DFT results

tetragonal CuAl₂AsSe₂ (I4̄m2) by PET-OMAD-S (machine-learned potential) => volume per atom 21.8 Å^3/atom
orthorhombic AlBNAs (Amm2) by r2SCAN+D3(BJ) => theoretical direct gap Eg,dir 2.719 eV
trigonal LaAgCdSb₂ (P3m1), under 1 GPa by DFT (PBEsol) => lowest optical-branch frequency at the BZ center (negative for an imaginary mode) 43.55 1/cm
Zr2SiGeO8 (I-4m2), +1% biaxial strain in the (110) plane by DFT (r2SCAN) => static dielectric constant ε0 14.4
ZnCd3S3Se (P3m1), at 1 GPa by DFT (r2SCAN) (remark: doubtful) => static dielectric constant ε0 9.1
ZnNb2B6 (P6/mmm) by DFT (r2SCAN) => enthalpy of formation -0.40 eV/atom
rhombohedral K₂AlTlI₆ (R3) by PET-OMat-S (machine-learned potential) (remark: without LO-TO splitting) => highest-frequency Γ mode without LO–TO splitting 207 1/cm
rhombohedral InGaZnO₄ (R3m), (101̄0)-plane biaxial strain: +0.5% by SOGGA11 => volume per atom 12.1 Å^3/atom
hexagonal Hf₂OS (P6₃/mmc) by DFT (r2SCAN) => enthalpy of formation -1.82 eV/atom
orthorhombic Ca₂GeO₄ (Fddd), keeping the Sr₂GeO₄ lattice by HISS => theoretical VBM–CBM gap 5.72 eV
tetragonal Al₆As₅Sb (P4̄m2), under 2 GPa by PET-OMAD-S (machine-learned potential) => lattice thermal conductivity (κxx + κyy + κzz)/3 at room temperature 32.21 W m-1 K-1, lattice thermal conductivity perpendicular to the c axis at room temperature 35.89 W m-1 K-1, lattice contribution to the c-axis thermal conductivity at room temperature 24.86 W m-1 K-1, direction-averaged lattice contribution to the thermal conductivity at room temperature with every element isotopically pure 32.43 W m-1 K-1
trigonal ordered PbGe₀.₅Sn₀.₅ (P3m1) by PET-OMat-S (machine-learned potential) (remark: without LO-TO splitting) => highest-frequency Γ mode without LO–TO splitting 162 1/cm
monoclinic Cu₂CoIrS₄ (Pm) by PET-OMat-S (machine-learned potential) => volume per atom 17.4 Å^3/atom
orthorhombic Al₂Ga₂P₂AsSb (Pmm2) by hybrid DFT (HSE06) => theoretical direct gap Eg,dir 1.300 eV
tetragonal ordered Sr₀.₂₅Ca₀.₇₅S (P4/mmm), uniaxially strained by -1.5% along [110] by r2SCAN+D3(BJ) => static dielectric constant ε0 10.8
cubic Sr₂HfAlO₆ (Fm3̄m) by rSCAN => DOS within ~0.2 eV of EF 0.454 states/eV per atom
tetragonal Li₂TlPO₄ (I4̄2m), uniaxially strained by -0.5% along [100] by LDA+SOC => strain energy 0.050 meV atom⁻¹, applied uniaxial stress (σ > 0 for tension) -0.274 GPa
TiWCoCu (Pmmm) by optB88-vdW => lowest optical-branch frequency at the BZ center (negative for an imaginary mode) 123.6 1/cm
trigonal Hf₃SSe₂Te₃ (P3m1) by r2SCAN+D3(BJ) => length of lattice vector a 3.829 Å, c-axis lattice parameter 19.40 Å, ρ_calc 7.472 g/cm^3, average distance from each atom to its closest neighbor 2.734 Å, shortest Te–X distance (X in the first shell) 2.856 Å, distance from Te to its farthest first-shell neighbor 2.887 Å
orthorhombic InAsS₃ (Cmc2₁) by optB88-vdW => volume per atom 22.3 Å^3/atom
orthorhombic AlScZr₂ (Pmm2) by optB88-vdW (remark: doubtful: it includes the strain energy of another functional's geometry) => enthalpy of formation -0.22 eV/atom
trigonal Ge₅Si (P3m1), uniaxially strained by -0.8% along [0001] by DFT (r2SCAN) => volume per atom 22.2 Å^3/atom
SrCa3Sn2O8 (Pm) by DFT (PBEsol) => static dielectric constant ε0 12.5
Mg4RhCu (I422) by PET-OMat-S (machine-learned potential) => modulus of rigidity (Hill average) 26.95 GPa, Hill Young's modulus EH 70.51 GPa, elastic stiffness constant C11 85.84 GPa, elastic stiffness constant C12 64.58 GPa, elastic stiffness constant C13 33.01 GPa, elastic stiffness constant C33 118.2 GPa